Computed values

compound & symmetry & case & functional & remark & result \\
\hline
(111) Sn$_3$Y surface & Pm$\bar{3}$m & thickness t = 5.3 Å & DFT-LDA & - & average nearest-neighbor distance ⟨d$_{NN}$⟩ 3.176 Å; distance between the top and bottom atomic planes of the slab 2.779 Å; smallest interatomic separation 3.154 Å \\
TiRuO4 & Cmmm & (010) surface, 13.2 Å film & DFT (PBEsol) & doubtful & surface energy 0.66 J/m2 \\
GeSi$_{11}$ & Pmm2 & neutral H interstitial, silicon-rich, 24 atoms/cell & DFT (PBE) & - & formation energy 1.42 eV \\
NiNbSi & P4$_2$/mmc & - & MACE-MPA-0 (machine-learned potential) & - & Voigt–Reuss–Hill shear modulus 36.92 GPa; Young's modulus (Voigt–Reuss–Hill average) 102.1 GPa; elastic constant C$_{11}$ 205.8 GPa; elastic constant C$_{12}$ 160.6 GPa; elastic constant C$_{13}$ 109.9 GPa; elastic constant C$_{33}$ 166.9 GPa \\
SnMn$_3$ & P6$_3$/mmc & - & r2SCAN meta-GGA & - & net magnetic moment μ 2.08 μB/atom \\
D019 Co$_3$Nb & - & Ti-on-Nb substitution, substitution level 1/6 & DFT (PBE) & - & unit-cell parameter a 5.168 Å; average nearest-neighbor distance at the 12-coordinate dopant site 2.579 Å \\
NiPdSi & F-43m & (110) surface, 5.9 Å film & DFT (PBE) & - & work function 4.67 eV \\
(10$\bar{1}$0) FeNi surface & R$\bar{3}$m & thickness t = 4.4 Å & DFT (PBE) & - & average nearest-neighbor distance ⟨d$_{NN}$⟩ 2.409 Å; distance between the top and bottom atomic planes of the slab 3.332 Å; smallest interatomic separation 2.359 Å \\
ordered Ba$_{0.5}$Sr$_{0.5}$Si$_2$ & C222$_1$ & - & PET-MAD-S 1.6+D3(BJ) (machine-learned potential) & - & formation enthalpy -0.45 eV/atom \\
CuCrAsBr & R3m & - & PET-OMat-S (machine-learned potential) & without LO-TO splitting & ω$_{max}$(Γ) 277 cm^-1 \\
BiIn$_2$F & P4/nmm & - & DFT-LDA & - & electronic density of states near the Fermi level (within about 0.4 eV) 0.283 states/eV per atom \\
Bi$_2$Sn$_3$ & P$\bar{3}$m1 & - & DFT (PBE) & - & unit-cell parameter a 5.301 Å; lattice parameter c 6.981 Å; density ρ 7.567 g/cc; average nearest-neighbor distance ⟨d$_{NN}$⟩ 3.219 Å; smallest interatomic separation 3.174 Å \\
Na$_7$BaCs$_4$ & P$\bar{3}$m1 & - & DFT (PBEsol) & - & formation enthalpy -0.02 eV/atom \\
W & - & - & vdW-DF-cx & - & electronic density of states near the Fermi level (within about 0.4 eV) 0.473 states/eV per atom \\
Nb$_4$ZrHf$_3$N$_8$ & P$\bar{6}$m2 & O-on-N substitution (next to 3 Hf and 3 Nb), substitution level 1/16 & WC & doubtful: it includes the strain energy of another functional's geometry & substitution energy -0.71 eV \\
(100) ordered Zr$_{0.5}$Ti$_{0.5}$Sn surface & Pmn2$_1$ & thickness t = 4.2 Å & r2SCAN meta-GGA & - & work function 4.42 eV \\
(10$\bar{1}$0) ordered Ga$_{0.5}$Al$_{0.5}$ surface & R$\bar{3}$m & thickness t = 5.0 Å & RPBE & doubtful & electronic density of states near the Fermi level (within about 0.2 eV) 0.391 states/eV per atom \\
SnGe$_2$N$_4$ & Pm & neutral vacancy on the Ge sublattice (site 4 of 4), periodic cell with 28 atoms & DFT (PBE) & - & net μ$_{spin}$ per cell 4.001 μB; largest single-site spin moment (m$_{max}$) 0.580 μB \\
BaSr3Sn4O12 & P-42m & - & PW91 & - & CBM effective mass 0.28 m_e \\
AlSc$_2$ & - & film with its surfaces parallel to the (10$\bar{1}$0) planes, t ≈ 13 Å, outermost Sc atoms replaced with Li & DFT (PBEsol) & - & calculated band gap E$_g$ 0.00 eV \\
(110) zinc-blende BP surface & F$\bar{4}$3m & thickness t = 8.0 Å & LAK & - & electron affinity χ 4.99 eV \\
(001) orthorhombic Mo$_2$C surface & - & thickness t = 10.4 Å & optB88-vdW & doubtful: it includes the strain energy of another functional's geometry & surface energy 3.38 J/m2 \\
NbSiAs & P4/nmm & - & DFT (PBEsol) & - & electronic density of states near the Fermi level (within about 0.4 eV) 0.234 states/eV per atom \\
LiAgS & I4/mmm & - & DFT (PBE) & - & calculated band gap E$_g$ 1.94 eV \\
WTiO4 & Imm2 & - & DFT (PBE) & - & average volume per atom 18.3 Å³ per atom \\
SnSb$_2$Te$_4$ & R$\bar{3}$m & 2D sheet, layer number N = 1 & r2SCAN+rVV10 & - & ionization potential 5.01 eV \\
NbWSe4 & P-6m2 & - & DFT-LDA & - & electronic density of states near the Fermi level (within about 0.4 eV) 0.404 states/eV per atom \\
Sn$_2$Si$_4$C$_5$Ge & Cm & - & r2SCAN meta-GGA & - & electronic density of states near the Fermi level (within about 0.4 eV) 0.051 states/eV per atom \\
(100) SnTiSr$_2$O$_6$ surface & I4/m & thickness t = 5.7 Å & DFT (PBEsol) & - & ionization potential 5.50 eV \\
(110) LiPS$_3$ surface & C2/m & thickness t = 22.5 Å & DFT (PBE) & - & calculated band gap E$_g$ 1.92 eV \\
ZrTiN2 & Pmmn & (010) surface, 8.9 Å film & optB86b-vdW & - & calculated band gap E$_g$ 0.00 eV \\
(111) L12-ordered CuAu$_3$ surface & - & thickness t = 6.9 Å & DFT (PBEsol) & doubtful & electronic density of states near the Fermi level (within about 0.2 eV) 0.432 states/eV per atom \\